## the gas-phase protolysis CoCp(CO)2 + HI → CoI(CO)2 + CpH
ωB97M-V//ωB97X-D3(BJ) results
remark: this method missed its lab check on activation energies
ΔH‡(298 K) relative to separated reactants on the singlet surface: 88.7 kJ/mol

## third transition state in the aqueous cleavage of the Si-Si bond of SiH2F-SiH3 (a cluster model of silicon) by water, 3 further explicit waters, in pure water, associative path; at this point: 3 H transfers
ωB97M-V/SMD//B3LYP-D4 results
IAO charge on the central Si atom: 1.42 e
intrinsic atomic orbital (IAO) charge of the departing silicon: -0.10 e

## BHCl* → BCl* + H* on Rh(111)
harmonic transition-state theory on r2SCAN+rVV10//rev-vdW-DF2 results
remark: the same calculation in rev-vdW-DF2 missed its lab check on barriers; the saddle is mainly another motion than the bond's breaking; the slab's lower magnetic state isn't used
log10 of the forward rate coefficient in s⁻¹ at 200 °C: 12.7
log10 of the forward rate coefficient in s⁻¹ at 300 °C: 12.8
log10 of the forward rate coefficient in s⁻¹ at 400 °C: 12.8
log10(k$_{rev}$/s⁻¹) at 300 °C, per site at unit coverages: 3.8

## W/TiN/W via interface, bcc W(110) on both sides, with 7 atomic planes of N-terminated rock-salt TiN(111), listed from the bottom up, matched at 10:9:10 surface cells, strained by up to 1.3%, close-packed rows parallel
PBEsol+SOC + Landauer transport results
remark: the same calculation in r2SCAN missed its lab check on sharp joins of pure metals; an idealized interface
ASR (area-specific resistance): 3.01 fΩ m²
mean electron reflection probability: 69.3 %
Landauer conductance divided by cross-sectional area: 0.2303 ×10¹⁵ S/m²

## SnI⁻ formation by electron attachment to gas-phase SnI$_{2}$ with loss of a neutral iodine atom
r2SCAN-D4//ωB97X-D3(BJ) results
remark: not checked against measurements
0 K thermochemical limit for the reaction: 1.08 eV

## nitrogen substituting for oxygen in amorphous indium gallium oxide with In:Ga = 1:1, at an O site originally bonded to Ga at 1.82 Å, Ga at 2.01 Å, In at 2.16 Å, In at 2.20 Å
HSE06 hybrid DFT results
remark: a learned potential made the glass; not checked against measurements, and a related check on crystals missed; one site in one model; includes a lasting rearrangement of the glass
E(−1/+1) - E$_{VBM}$: 2.41 eV

## hydrogenated amorphous silicon carbonitride (SiCN:H) with 21% H (modelled as Si46N32C26H28), one Cl2 molecule
r2SCAN on r2SCAN+rVV10 geometries results
remark: not checked against measurements; the glass is a bond-switching model; for the intact gas, which may also react with the glass; in some cells the gas is partly an ion, which semilocal DFT favours
solution energy E$_{sol}$ at the lowest-energy site (gas-phase reference, negative = bound, median over 5 simulation cells): 0.19 eV

## aqueous Si(OH)2-NH in the ring Si(OH)2NH(SiH2NH)2, before any attack on the bond shown by the dash
B3LYP-D4/C-PCM results
Si-N bond distance (bond to the leaving group): 1.714 Å

## SiHCl$_{3}$* → SiHCl$_{2}$* + Cl* on Co/Si-terminated CoSi$_{2}$(110)
harmonic transition-state theory on rev-vdW-DF2 results
remark: this method missed its lab check on barriers; it probably has a faster way to split
log10 of the forward rate coefficient in s⁻¹ at 200 °C: 8.5
log10 of the forward rate coefficient in s⁻¹ at 300 °C: 9.1
log10 of the forward rate coefficient in s⁻¹ at 400 °C: 9.5
log10(k$_{rev}$/s⁻¹) at 300 °C, per site at unit coverages: 1.8
log₁₀ of the surface reaction probability per collision from the gas phase at 300 °C: -3.6

## Si-I, Re substitutional, charge -1, no free-carrier scattering, 1e20 defects/cm³, 300 K, relaxation-time approximation
r2SCAN + T-matrix and Boltzmann transport results
remark: this method missed its lab check on dopants that give free carriers
phonon frequency at 50% cumulative lattice thermal conductivity: 3.3 THz
cutoff phonon mean free path for 50% accumulation of κ$_{lat}$: 87 nm

## Zr$_{5}$Sn$_{3}$C (P6$_{3}$/mcm, hexagonal), r2SCAN structure
r2SCAN + Boltzmann transport with a constant relaxation time results
remark: this method missed its lab check on Hall coefficients for a constant mean free path; so anisotropic that a polycrystal's value can lie far from the mean
295 K ordinary Hall coeff. (low field, B along a, − for electrons, + for holes): -5.58 ×10⁻¹⁰ m³/C
low-field ordinary Hall coefficient R$_{H}$ at 295 K for B ∥ c: -10.0 ×10⁻¹⁰ m³/C
ordinary R$_{H}$ at 295 K (low-field limit, directional average, negative if electron-like): -7.07 ×10⁻¹⁰ m³/C

## amorphous In-Ga-Zn oxide (In:Ga:Zn = 1:3:6), Zn atom (neighbours O at 1.88, 1.97 and 1.99 Å; nearest metal Zn at 2.84 Å; 2.11 Å from the defect) at an O vacancy (charge +1; the missing O was bonded to 4 Zn; nearest metals Zn at 1.8 Å, Zn at 2.1 Å, Zn at 2.7 Å, Zn at 2.8 Å and Ga at 3.5 Å)
LAK on r2SCAN geometries results
remark: a learned potential made the glass; this form is never the stable one in HSE06
site-projected s spin magnetisation (PAW sphere): 0.048 electrons
p-projected spin density integrated over the atomic PAW sphere: 0.050 electrons
net spin of d character in the atom's projector augmented-wave sphere: 0.008 electrons

## Si-terminated TiSi(210) (lattice parameters b < c < a) covered with atomic carbon, 0.97 nm² cell
rev-vdW-DF2 results
remark: not checked against measurements; the surface itself rearranges
adsorbate formation energy averaged over the layer, 4.1 nm⁻², with chemical potentials set by CH$_{4}$(g) and H$_{2}$(g): 1.93 eV
adsorbate formation energy averaged over the layer, 6.2 nm⁻², with chemical potentials set by CH$_{4}$(g) and H$_{2}$(g): 1.96 eV
adsorbate formation energy averaged over the layer, 8.2 nm⁻², with chemical potentials set by CH$_{4}$(g) and H$_{2}$(g): 2.00 eV

## V_O with 2 N substituting for 2 adjacent O, near the amorphous Al$_{2}$O$_{3}$/amorphous InGaZnO$_{4}$ interface, 1.5 Å into the amorphous InGaZnO4 from interface 1
HSE06 hybrid DFT results
remark: one site in one model; a nearby site is lower; a lower state of another sort isn't counted; a lower structure may be missing; not checked against measurements
passivation energy relative to N$_{2}$ and O$_{2}$ molecular reservoirs (negative = exothermic), E$_{F}$ at midgap of amorphous InGaZnO$_{4}$: 7.53 eV

## CH$_{3}$C(CH)O* → CH$_{3}$CCH* + O* on Ni/Si-terminated NiSi(111)
harmonic transition-state theory on rev-vdW-DF2 results
remark: this method missed its lab check on barriers
log10 of the forward rate coefficient in s⁻¹ at 200 °C: 1.4
log10 of the forward rate coefficient in s⁻¹ at 300 °C: 3.2
log10 of the forward rate coefficient in s⁻¹ at 400 °C: 4.6
log10(k$_{rev}$/s⁻¹) at 300 °C, per site at unit coverages: -3.3

## sapphire (Al$_{2}$O$_{3}$), C interstitial, net spin 1 μB at charge +3 and 0 μB at charge +2
r2SCAN + one-dimensional multiphonon theory with HSE06 coupling results
remark: the same atoms are lower as another defect; the repulsion is overstated; such values missed their lab check badly, and real capture can be far faster
direct non-radiative multiphonon capture cross-section for holes at room temperature, defect initially in charge state +2: 1.4e-20 cm²

## Cu2O(100) with 5.6 bridging OH per nm² (a model of copper's native oxide), trimethoxy(propyl)silane adsorbed, 1.43 nm² cell, gas at 10 Pa
transition-state theory on optB88-vdW//r2SCAN+rVV10 results
remark: not checked against measurements
log10 of the equilibrium fractional coverage of the molecular (non-dissociated) precursor state at 250 °C, ignoring its reactions: -4.8

## iron–mercury neutral-atom pair in isolation, lowest electronic state found, relative to the separate atoms
scalar-relativistic CCSD(T) results
remark: not checked against measurements; less sure, as one determinant describes the pair poorly
V(r = 1.1 Å): 113.9 eV
V(r = 1.4 Å): 34.75 eV
V(r = 1.6 Å): 15.75 eV
V(r = 2 Å): 3.237 eV
V(r = 2.2 Å): 1.550 eV

## the product complex of the gas-phase ligand exchange HfF4 + TiCl4 → HfClF3 + TiCl3F, singlet
ωB97M-V//ωB97X-D3(BJ) results
remark: not checked against measurements
H$_{rel}$ (298 K, separated reactants as zero): -60.2 kJ/mol

## Zn,O-codoped wurtzite Al$_{0.67}$Sc$_{0.33}$N with 8.33% of the cation sites occupied by Zn and 8.33% of the anion sites by O, stress-free, one quasi-random Al28Sc16Zn4N44O4 cell, single domain
DFT-LDA results
remark: the same calculation in r2SCAN+rVV10 missed its lab check
piezo coefficient d33: 41.1 pm/V
piezo coefficient d31: -13.9 pm/V
piezo coefficient d15: -2.3 pm/V
substrate-clamped piezoelectric response d33,f along c: 19.11 pm/V

## the reaction Al(iPr-amd)I* → AlI* + iPr-amd* on Al-terminated θ-CuAl2(001), iPr-amd: N,N'-diisopropylacetamidinate
optB88-vdW//rev-vdW-DF2 results
remark: this method puts whole depositions too far uphill
ΔE$_{rxn}$ (species adsorbed separately): 0.21 eV

## free-standing 2H-MoSe$_{2}$ monolayer containing Mo_Se next to V_Se in the opposite Se sublayer
rev-vdW-DF2 results
remark: not checked against measurements
formation energy when neutral (from bcc Mo and solid Se): 7.08 eV
E^f(q = 0) at the Mo-rich limit: 5.23 eV
E^f(q = 0) at the Se-rich limit: 8.93 eV

## SiHBr$_{3}$* → SiBr$_{3}$* + H* on Mo(321)
harmonic transition-state theory on RPBE//rev-vdW-DF2 results
remark: it probably has a faster way to split; only an estimate, as no saddle converged; a reactant or product has no intact minimum
log10(k$_{rev}$/s⁻¹) at 300 °C, per site at unit coverages: -0.1

## AlCl3···(CH3)2NNH2 reactant complex on the gas-phase protonolysis pathway to Al(CH3N(CH3)NH)Cl2 + HCl, spin-zero state
ωB97X-D3(BJ) results
S − S(separated reactants) at 298 K and 1 bar: -179.4 J/(mol K)
total Hirshfeld charge of the reactant 1 fragment: -0.34 e

## gas-phase reaction Al(dmap)(CH3)2 → Al(CH3N(CH3)CHCH(CH3)O)(CH3) + CH4, dmap: 1-dimethylamino-2-propoxide
r2SCAN-D4//PBE0-D3(BJ) results
remark: not checked against measurements
298 K enthalpy of reaction: 159.5 kJ/mol

## otherwise bare Si(001)-(2×1), reaction Cl* + H* → HCl(g) (recombinative desorption) at the two atoms of one dimer (Si-Cl and Sn-H), 2.36 nm² cell
rev-vdW-DF2//r2SCAN+rVV10 results
remark: not checked against measurements
energy change of reaction, final state = separated products: 1.79 eV
surface reaction energy excluding product desorption: 1.47 eV
ΔE$_{des}$ of the gaseous product: 0.31 eV

## amorphous In-Ga-Zn oxide (In:Ga:Zn = 2:2:1), In atom (bonded to 6 O at 2.05 to 2.39 Å), defect-free, quenched sample 3
r2SCAN with semicore states results
remark: such values missed their lab check, which had only other elements; a learned potential made the glass
C_Q(¹¹⁵In): 247 MHz

## low-density amorphous structure of InGaZnO$_{4}$ at 4.75 grams per cubic centimetre, O atom (neighbours Ga at 1.82 Å (which has 4 O), In at 2.14 Å (4 O), In at 2.15 Å (5 O); 2.72 Å from the defect) at an O vacancy (charge +1; the missing O was bonded to 1 In, 1 Ga and 1 Zn; nearest metals In at 1.7 Å, Zn at 1.9 Å, Ga at 2.7 Å, Zn at 2.9 Å and Zn at 3.6 Å)
r2SCAN meta-GGA results
remark: not checked against measurements; a learned potential made the glass; this form is never the stable one in HSE06
A$_{iso}$(¹⁷O): -96.0 MHz
principal ¹⁷O hyperfine coupling constant of smallest magnitude: -85.0 MHz
intermediate-magnitude principal component of the oxygen-17 hyperfine interaction: -86.0 MHz
¹⁷O hyperfine tensor eigenvalue of greatest magnitude: -118 MHz

## cesium–bismuth neutral-atom pair in isolation, lowest electronic state found, spin-unrestricted
scalar-relativistic r2SCAN results
expectation value of S² at a separation of 2.6 Å: 0.00
expectation value of S² at a separation of 2.8 Å: 2.01
expectation value of S² at a separation of 3 Å: 2.01

## free-standing monolayer h-BN with a four-atom hole (one N and its three neighbours) whose 6 rim atoms each carry one H, plus one adsorbed Rh atom, where it lands
r2SCAN+rVV10 results
remark: this method missed its lab check
perpendicular distance from the mid-plane of the sheet: 1.84 Å

## gas-phase reaction SnMe4 + H2O → SnMe3(OH) + CH4
transition-state theory on PBE0-D3(BJ) results
remark: not checked against measurements; the barrier from the reactants' complex may be much higher
common logarithm of the pseudo-unimolecular rate constant in s⁻¹ at 200 °C with the co-reactant at 100 Pa: -11.5
common logarithm of the pseudo-unimolecular rate constant in s⁻¹ at 300 °C with the co-reactant at 100 Pa: -8.8
common logarithm of the pseudo-unimolecular rate constant in s⁻¹ at 400 °C with the co-reactant at 100 Pa: -6.9

## gaseous tris(dimethylamino)(methyl)silane (SiMe(NMe2)3), C atom (bonded to 3 H and Si), isolated molecule
RPBE ΔSCF on r2SCAN+rVV10 geometries results
vacuum-referenced C 1s core-level binding energy calibrated against one experimental peak: 289.47 eV
ΔBE(C 1s) vs. gas-phase CH$_{4}$ (reference C bonded to 4 H): -1.37 eV